Ge2Te3 (P-31m) by vdW-DF-cx → volume 28.6 A^3/atom
Bi3Te2Se2 (No. 12) by r2SCAN+rVV10 → modulus of rigidity (G) 10 GPa, Young's modulus 27 GPa
calcium tin oxide Ca3Sn2O7 (No. 36) by r2SCAN → ΔH_f -2.61 eV per atom
titanium tantalum boride TiTa3B4 (No. 25), (112) facet by r2SCAN → surface energy 3.54 J/m²
La8Ge5Te (I-4) by r2SCAN → modulus of rigidity (G) 27 GPa, Young's modulus 68 GPa
CuAu-ordered Ga0.5Al0.5As (No. 115), carriers: both by full matrix elements in PBEsol, on HSE06's bands → mobility of electrons from a full-matrix-element calculation 1700 cm²/Vs, μ_h from full matrix elements 260 cm²/Vs
palladium platinum silicide PdPtSi2 (No. 11) by r2SCAN → incompressibility 175 GPa
calcium beryllium nitride Ca2BeN2 (No. 139), temperature: 300 by Boltzmann equation in PET-MAD, on a structure that the potential relaxed and DFT didn't → ratio of coherences' conductivity κ_C to total lattice thermal conductivity at 300 K (Boltzmann equation, machine-learned force field) 1.22 %, four-phonon scattering rate normalized to the total rate for heat-carrying phonons at 300 K (BTE with MLP force constants) 9.3 %, MFP below which phonons contribute 50% of κ_lat at 300 K (ML potential, BTE) 25.9 nm, 300 K lattice thermal conductivity (LTC) along a from the Peierls–Boltzmann equation using a machine-learned potential 15.27 W/(m·K), lattice thermal conductivity along the b axis at 300 K from the Boltzmann transport equation with a machine-learning potential 15.27 W/(m·K), c-axis lattice thermal conductivity at 300 K from the Boltzmann transport equation with a machine-learned potential 12.27 W/(m·K)
calcium holmium vanadium oxide CaHoV2O6 (No. 7) by r2SCAN+U, with HSE06's ε∞ → max. Gamma-point phonon frequency (incl. LO/TO splitting) 764 cm⁻¹, greatest of the three principal refractive indices 2.41
SrSc2Te4 (Pnma) by r2SCAN+rVV10 → volumetric mass density 5.31 g/cm³, formation energy ΔE_cp relative to the most competing phases -7 meV atom⁻¹, cohesive energy E_c 4.51 eV per atom
ZrFe3 intermetallic (No. 221), (310) facet by r2SCAN → E_vac − E_F 3.72 eV
Ba5In4Te4S7 (Imm2) by DD-r2SCANH with spin-orbit coupling → DD-r²SCANH direct–fundamental gap difference E_g,dir − E_g 0.01 eV
scandium aluminum boride Sc3AlB4 (No. 187), spin-orbit: if heavy by phonons alone in r2SCAN, at 300 K → electron-phonon resistivity ρ_e-ph at T = 300 K 23.11 μΩ·cm, r2SCAN electron mean free path at 300 K, including any spin-orbit correction 5.6 nm
yttrium zirconium oxide Y4Zr3O12 (No. 2), temperature: 300, grain: 20 by PBEsol → lattice thermal conductivity κ_l parallel to c at T = 300 K from Boltzmann transport calculations with the PBEsol functional 4.83 W/(m·K)
yttrium molybdenum oxide YMoO3 (No. 62), temperature: 300, mass of: Y, mass: 138.9 by Boltzmann equation in r2SCAN+U, with Y's mass set to 138.9 → mean relative phonon linewidth at 300 K (BTE, r2SCAN+U, one element's mass changed) 6.49 %, off-diagonal fraction of the phonon thermal conductivity at 300 K in an r2SCAN+U BTE calculation with the mass of one atomic species changed 28.79 %, ratio of four-phonon to total scattering for heat-transporting modes at T = 300 K in an r2SCAN+U BTE calculation with the mass of one atomic species altered 26.5 %, mean free path above which phonons carry half of the heat at 300 K (Boltzmann transport equation, r²SCAN+U, altered mass for one element) 2.1 nm
ordered Mg0.6Hg0.4Se (No. 119) by r2SCANh → ΔH_f -1.01 eV per atom